Simulation summary

PBEsol gives a thin film exposing the (0001) face of Co2Y3 (thickness ~12 Å, Dy replacing the outermost Y atoms) a magnetic moment of 0.96 Bohr magnetons per atom.

HSE06 gives the (010) surface of Sc2CoAs in Amm2 (10.7 Å film) a magnetic moment of 0.17 Bohr magnetons per atom.

rVV10 gives Nb3VSe8 in Imm2 a magnetic moment of 0.24 Bohr magnetons per atom.

LDA gives the (110) surface of ScHfCo2 in P4/mmm (4.4 Å film) a magnetic moment of 0.00 Bohr magnetons per atom.

r2SCAN+rVV10 gives the (010) surface of NaMn3O6 in C2/m (4.2 Å film) a magnetic moment of 1.00 Bohr magnetons per atom.

PBEsol predicts that NiMnSrAs2 (100) in #119 (4.0 Å thick) has a magnetic moment of 0.60 Bohr magnetons per atom.

LDA predicts that AgPd6Fe2 in #12 has a magnetic moment of 0.87 Bohr magnetons per atom.

r2SCAN gives CoYSb2 in #129 a magnetic moment of 0.30 Bohr magnetons per atom.

HSE06 gives the (100) surface of CaMnRhP2 in I-4m2 (5.9 Å film) a magnetic moment of 0.79 Bohr magnetons per atom.

PBEsol predicts that TaCo4Ga3 in I4/mmm has a magnetic moment of 0.28 Bohr magnetons per atom.

HSE06 predicts that Fe2CaSi2 in #139 has a magnetic moment of 0.96 Bohr magnetons per atom.

r2SCAN+rVV10 predicts that CrK3H6 (110) in #225 (11.9 Å thick) has a magnetic moment of 0.30 Bohr magnetons per atom.